compound	symmetry	case	method	remark	substitutional energy [eV]
TaP (tantalum phosphide)	I4_1md	tantalum-site zirconium, 1 of 18 replaced	HSE06 hybrid DFT	doubtful: it includes the strain energy of another functional's geometry	-0.48